Relaxed structures from a DFT study of CH3 adsorbed on Al/Rh-terminated RhAl(110) precovered with 3.0 CH2CHCH2 per nm²

They can include metastable forms and reference structures, such as a clean host or a free molecule. Learned potentials proposed many of the starting structures, and made any amorphous part.

A slab (Al32C10H18Rh32), relaxed in rev-vdW-DF2 with the first 32 atoms held:
92
Lattice="10.3569 0 0 -3.4523 9.7646 0 0 0 22.5" pbc="T T F"
Rh 0.863 1.221 6
Al 3.452 1.221 6
Rh 6.042 1.221 6
Al 8.631 1.221 6
Al 0 3.662 6
Rh 2.589 3.662 6
Al 5.178 3.662 6
Rh 7.768 3.662 6
Rh -0.863 6.103 6
Al 1.726 6.103 6
Rh 4.315 6.103 6
Al 6.905 6.103 6
Al -1.726 8.544 6
Rh 0.863 8.544 6
Al 3.452 8.544 6
Rh 6.042 8.544 6
Al 0 0 8.114
Rh 2.589 0 8.114
Al 5.178 0 8.114
Rh 7.768 0 8.114
Rh -0.863 2.441 8.114
Al 1.726 2.441 8.114
Rh 4.315 2.441 8.114
Al 6.905 2.441 8.114
Al -1.726 4.882 8.114
Rh 0.863 4.882 8.114
Al 3.452 4.882 8.114
Rh 6.042 4.882 8.114
Rh -2.589 7.324 8.114
Al 0 7.324 8.114
Rh 2.589 7.324 8.114
Al 5.179 7.324 8.114
Rh 0.833 1.24 10.203
Rh 6.039 1.214 10.193
Rh 2.593 3.652 10.195
Rh 7.774 3.66 10.2
Rh -0.867 6.105 10.201
Rh 4.306 6.11 10.198
Al -1.718 8.544 10.246
Rh 0.897 8.524 10.199
Rh 6.052 8.54 10.202
Al 3.453 1.214 10.256
Al 8.631 1.226 10.264
Al 0.009 3.649 10.276
Al 5.177 3.652 10.271
Al 1.735 6.1 10.262
Al 6.912 6.109 10.261
Al 3.448 8.542 10.277
Rh -0.85 9.756 12.239
Al 6.842 2.465 12.286
Al -1.652 4.846 12.298
Al 3.532 4.825 12.293
Al -0.034 7.351 12.299
Al 5.142 7.354 12.282
Al -3.382 9.727 12.311
Rh 7.805 0.032 12.367
Al 1.742 2.435 12.37
Rh 4.304 2.397 12.41
Rh 9.477 2.411 12.447
Rh 0.912 4.904 12.363
Rh 6.091 4.927 12.356
Rh 2.586 7.283 12.446
Rh 7.774 7.296 12.44
Al 1.743 9.757 12.381
C 8.039 0.392 14.51
C 9.181 1.298 14.548
C 1.189 5.224 14.505
C 6.249 5.381 14.488
C 2.326 6.136 14.526
C 7.487 6.155 14.507
C 4.226 2.333 14.586
C 9.08 2.706 14.617
C 2.226 7.544 14.624
C 7.557 7.568 14.629
H -1.951 5.592 14.723
H 3.304 5.685 14.745
H -0.199 0.856 14.786
H 8.092 3.122 14.845
H 7.115 0.832 14.911
H 0.278 5.66 14.939
H 5.389 5.958 14.863
H 1.246 7.966 14.872
H 6.641 8.088 14.924
H 3.609 1.508 14.963
H 5.244 2.213 14.985
H -0.444 3.269 15.033
H 3.822 3.279 14.976
H 1.412 4.248 14.952
H 6.305 4.41 14.992
H -1.885 8.017 15.018
H 3.067 8.099 15.036
H 4.79 9.186 14.976

A slab (Al32C10H18Rh32), relaxed in rev-vdW-DF2 with the first 32 atoms held:
92
Lattice="10.3569 0 0 -3.4523 9.7646 0 0 0 22.5" pbc="T T F"
Rh 0.863 1.221 6
Al 3.452 1.221 6
Rh 6.042 1.221 6
Al 8.631 1.221 6
Al 0 3.662 6
Rh 2.589 3.662 6
Al 5.178 3.662 6
Rh 7.768 3.662 6
Rh -0.863 6.103 6
Al 1.726 6.103 6
Rh 4.315 6.103 6
Al 6.905 6.103 6
Al -1.726 8.544 6
Rh 0.863 8.544 6
Al 3.452 8.544 6
Rh 6.042 8.544 6
Al 0 0 8.114
Rh 2.589 0 8.114
Al 5.178 0 8.114
Rh 7.768 0 8.114
Rh -0.863 2.441 8.114
Al 1.726 2.441 8.114
Rh 4.315 2.441 8.114
Al 6.905 2.441 8.114
Al -1.726 4.882 8.114
Rh 0.863 4.882 8.114
Al 3.452 4.882 8.114
Rh 6.042 4.882 8.114
Rh -2.589 7.324 8.114
Al 0 7.324 8.114
Rh 2.589 7.324 8.114
Al 5.179 7.324 8.114
Rh 0.87 1.202 10.2
Rh 6.026 1.239 10.207
Al 8.636 1.225 10.224
Rh 2.592 3.655 10.2
Rh 7.736 3.675 10.183
Rh -0.867 6.103 10.204
Rh 4.3 6.114 10.193
Rh 0.869 8.541 10.198
Rh 6.068 8.535 10.219
Al 3.449 1.228 10.26
Al -0.016 3.654 10.26
Al 5.167 3.661 10.268
Al 1.722 6.111 10.27
Al 6.907 6.111 10.257
Al -1.737 8.544 10.277
Al 3.452 8.561 10.265
Rh 7.765 0.1 12.281
Rh 9.431 2.447 12.26
Al 1.642 2.501 12.296
Al -1.686 4.834 12.31
Al 3.481 4.859 12.282
Al -0.061 7.381 12.294
Al 5.113 7.379 12.27
Al 1.77 9.744 12.292
Al 0.015 0.001 12.424
Rh 2.606 0.055 12.363
Rh 4.269 2.43 12.443
Al 6.854 2.503 12.357
Rh 0.883 4.936 12.378
Rh 6.035 4.947 12.36
Rh 2.567 7.32 12.438
Rh 7.742 7.294 12.432
C 9.246 0.535 14.214
C 2.835 0.44 14.501
C 3.335 1.813 14.524
C 1.235 5.248 14.513
C 6.298 5.311 14.497
C 1.569 6.67 14.522
C 6.76 6.695 14.524
H 8.263 0.152 14.555
H 9.354 1.558 14.611
C 4.703 2.164 14.611
C -2.235 7.072 14.61
C 2.881 7.192 14.636
H 0.74 7.362 14.727
H 6.549 9.675 14.73
H 5.418 1.367 14.844
H 2.598 2.592 14.76
H 6.007 7.459 14.759
H 2.054 4.622 14.897
H 7.033 4.6 14.9
H -1.518 6.285 14.868
H 3.673 6.496 14.931
H 0.094 9.485 14.932
H 1.849 0.341 14.97
H 4.971 3.137 15.02
H 0.297 5.003 15.023
H 5.32 5.171 14.971
H -1.986 8.054 15.011
H 3.006 8.206 15.018

A slab (Al32C10H18Rh32), relaxed in rev-vdW-DF2 with the first 32 atoms held:
92
Lattice="10.3569 0 0 -3.4523 9.7646 0 0 0 22.5" pbc="T T F"
Rh 0.863 1.221 6
Al 3.452 1.221 6
Rh 6.042 1.221 6
Al 8.631 1.221 6
Al 0 3.662 6
Rh 2.589 3.662 6
Al 5.178 3.662 6
Rh 7.768 3.662 6
Rh -0.863 6.103 6
Al 1.726 6.103 6
Rh 4.315 6.103 6
Al 6.905 6.103 6
Al -1.726 8.544 6
Rh 0.863 8.544 6
Al 3.452 8.544 6
Rh 6.042 8.544 6
Al 0 0 8.114
Rh 2.589 0 8.114
Al 5.178 0 8.114
Rh 7.768 0 8.114
Rh -0.863 2.441 8.114
Al 1.726 2.441 8.114
Rh 4.315 2.441 8.114
Al 6.905 2.441 8.114
Al -1.726 4.882 8.114
Rh 0.863 4.882 8.114
Al 3.452 4.882 8.114
Rh 6.042 4.882 8.114
Rh -2.589 7.324 8.114
Al 0 7.324 8.114
Rh 2.589 7.324 8.114
Al 5.179 7.324 8.114
Rh 0.858 1.226 10.21
Rh 6.046 1.213 10.181
Rh 2.613 3.658 10.207
Rh 7.766 3.668 10.218
Rh -0.87 6.115 10.191
Al 1.731 6.1 10.227
Rh 4.329 6.077 10.223
Rh 6.034 8.545 10.18
Rh 0.828 8.561 10.195
Al 3.45 1.222 10.258
Al 8.628 1.227 10.27
Al 0.005 3.678 10.271
Al 5.177 3.668 10.281
Al 6.896 6.104 10.26
Al 3.441 8.536 10.251
Al -1.731 8.553 10.265
Rh 2.537 7.337 12.244
Al 1.664 2.495 12.273
Al 6.836 2.473 12.279
Al -1.66 4.869 12.294
Rh 0.864 4.983 12.298
Al -0.049 7.369 12.346
Al 5.111 7.382 12.301
Al -3.438 9.721 12.288
Al 1.778 9.731 12.295
Rh 2.568 0.041 12.423
Rh 7.783 0.034 12.375
Rh 4.297 2.396 12.362
Rh 9.47 2.424 12.432
Rh 6.054 4.924 12.44
Rh 7.719 7.315 12.357
Al 3.455 4.858 12.453
C 2.299 5.338 14.24
C 8.009 0.338 14.525
C 2.95 1.255 14.521
C 8.371 1.748 14.515
C 4.205 1.976 14.505
C 7.17 5.542 14.507
C 7.622 6.923 14.504
C -0.664 2.245 14.636
H 1.292 5.004 14.56
C 5.82 5.132 14.627
H 2.453 6.351 14.643
C -0.653 9.616 14.621
H 2.058 1.868 14.707
H 7.55 2.458 14.694
H 7.943 4.781 14.691
H 3.006 4.663 14.757
H 5.058 1.387 14.871
H 5.094 5.894 14.931
H -1.736 7.056 14.928
H 6.898 7.622 14.945
H 0.227 9.033 14.914
H 5.343 9.453 14.933
H 7.043 0.124 14.994
H 0.094 1.52 14.95
H 4.15 2.949 15.003
H -0.518 3.25 15.037
H 5.628 4.14 15.035
H -1.597 9.232 15.006

A slab (Al32C10H18Rh32), relaxed in rev-vdW-DF2 with the first 32 atoms held:
92
Lattice="10.3569 0 0 -3.4523 9.7646 0 0 0 22.5" pbc="T T F"
Rh 0.863 1.221 6
Al 3.452 1.221 6
Rh 6.042 1.221 6
Al 8.631 1.221 6
Al 0 3.662 6
Rh 2.589 3.662 6
Al 5.178 3.662 6
Rh 7.768 3.662 6
Rh -0.863 6.103 6
Al 1.726 6.103 6
Rh 4.315 6.103 6
Al 6.905 6.103 6
Al -1.726 8.544 6
Rh 0.863 8.544 6
Al 3.452 8.544 6
Rh 6.042 8.544 6
Al 0 0 8.114
Rh 2.589 0 8.114
Al 5.178 0 8.114
Rh 7.768 0 8.114
Rh -0.863 2.441 8.114
Al 1.726 2.441 8.114
Rh 4.315 2.441 8.114
Al 6.905 2.441 8.114
Al -1.726 4.882 8.114
Rh 0.863 4.882 8.114
Al 3.452 4.882 8.114
Rh 6.042 4.882 8.114
Rh -2.589 7.324 8.114
Al 0 7.324 8.114
Rh 2.589 7.324 8.114
Al 5.179 7.324 8.114
Rh 0.833 1.244 10.198
Rh 6.034 1.218 10.197
Rh 2.588 3.654 10.195
Rh 7.778 3.656 10.196
Rh -0.866 6.111 10.201
Rh 4.308 6.109 10.201
Al -1.727 8.55 10.247
Rh 0.891 8.524 10.203
Rh 6.048 8.542 10.199
Al 3.448 1.217 10.258
Al 8.626 1.226 10.262
Al 0.002 3.657 10.274
Al 5.173 3.655 10.272
Al 1.731 6.104 10.264
Al 6.909 6.111 10.26
Al 3.442 8.545 10.278
Rh 2.58 -0.001 12.239
Al 6.83 2.493 12.291
Al 3.516 4.835 12.286
Al -1.676 4.86 12.286
Al -0.055 7.36 12.32
Al 5.131 7.38 12.29
Al -3.409 9.745 12.306
Al 5.172 0.003 12.375
Rh 7.787 0.044 12.366
Al 1.722 2.443 12.371
Rh 4.284 2.41 12.414
Rh 9.466 2.43 12.438
Rh 0.881 4.925 12.364
Rh 6.08 4.938 12.356
Rh 7.741 7.319 12.437
Rh 2.572 7.295 12.45
C 7.981 0.426 14.51
C 8.395 1.82 14.508
C 1.28 5.155 14.501
C 6.429 5.25 14.491
C 2.408 6.077 14.51
C 6.753 6.673 14.503
C -0.632 2.284 14.636
C 4.227 2.328 14.591
C -2.295 7.208 14.627
C 2.314 7.481 14.647
H 7.595 2.555 14.684
H 3.397 5.63 14.691
H 5.915 7.356 14.709
H 0.135 1.561 14.935
H 1.524 4.173 14.92
H 7.253 4.629 14.874
H -1.5 6.516 14.923
H 1.346 7.905 14.938
H 6.992 0.274 14.955
H 3.694 1.446 14.967
H 5.253 2.313 14.987
H 3.728 3.224 14.988
H -0.474 3.292 15.016
H 5.49 4.989 14.992
H 0.377 5.57 14.969
H 3.177 8.018 15.037
H -2.173 8.22 15.015
H 5.276 9.515 14.951

A slab (Al32C10H18Rh32), relaxed in rev-vdW-DF2 with the first 32 atoms held:
92
Lattice="10.3569 0 0 -3.4523 9.7646 0 0 0 22.5" pbc="T T F"
Rh 0.863 1.221 6
Al 3.452 1.221 6
Rh 6.042 1.221 6
Al 8.631 1.221 6
Al 0 3.662 6
Rh 2.589 3.662 6
Al 5.178 3.662 6
Rh 7.768 3.662 6
Rh -0.863 6.103 6
Al 1.726 6.103 6
Rh 4.315 6.103 6
Al 6.905 6.103 6
Al -1.726 8.544 6
Rh 0.863 8.544 6
Al 3.452 8.544 6
Rh 6.042 8.544 6
Al 0 0 8.114
Rh 2.589 0 8.114
Al 5.178 0 8.114
Rh 7.768 0 8.114
Rh -0.863 2.441 8.114
Al 1.726 2.441 8.114
Rh 4.315 2.441 8.114
Al 6.905 2.441 8.114
Al -1.726 4.882 8.114
Rh 0.863 4.882 8.114
Al 3.452 4.882 8.114
Rh 6.042 4.882 8.114
Rh -2.589 7.324 8.114
Al 0 7.324 8.114
Rh 2.589 7.324 8.114
Al 5.179 7.324 8.114
Rh 0.867 1.22 10.194
Rh 6.05 1.212 10.196
Rh 2.613 3.66 10.205
Rh 7.76 3.672 10.207
Rh -0.874 6.117 10.189
Al 1.728 6.098 10.225
Rh 4.329 6.078 10.223
Rh 6.027 8.55 10.193
Rh 0.833 8.559 10.199
Al 3.448 1.222 10.258
Al 8.623 1.221 10.267
Al 0.008 3.681 10.266
Al 5.179 3.669 10.281
Al 6.896 6.1 10.259
Al 3.44 8.54 10.261
Al -1.731 8.553 10.264
Al 1.646 2.498 12.278
Al 6.835 2.475 12.287
Al -1.66 4.844 12.302
Rh 0.855 4.979 12.292
Rh 2.524 7.322 12.257
Al -0.063 7.363 12.34
Al 5.116 7.371 12.291
Al -3.425 9.739 12.283
Al 1.759 9.728 12.296
Rh 2.573 0.041 12.431
Rh 7.764 0.029 12.441
Rh 4.285 2.397 12.365
Rh 9.462 2.4 12.371
Al 3.462 4.857 12.435
Rh 6.06 4.925 12.448
Rh 7.707 7.316 12.355
C 2.349 5.505 14.193
C 2.853 1.216 14.512
C 8.063 1.194 14.52
C 4.067 2.018 14.505
C 9.295 1.978 14.511
H 1.354 5.146 14.528
C 7.162 5.477 14.499
C 7.688 6.837 14.488
C 5.791 5.152 14.63
H 2.466 6.535 14.575
C 4.545 9.548 14.639
C -0.646 9.572 14.626
H 1.918 1.764 14.698
H 7.136 1.754 14.718
H 7.887 4.674 14.697
H 3.082 4.881 14.735
H -0.201 1.413 14.896
H 4.937 1.482 14.914
H 5.113 5.961 14.924
H -1.655 6.911 14.895
H 5.461 9.026 14.932
H 0.273 9.053 14.917
H 9.215 2.944 15.022
H 3.94 2.989 14.996
H 5.531 4.175 15.036
H 7.017 7.563 14.967
H -1.561 9.116 15.003
H 3.628 9.099 15.024
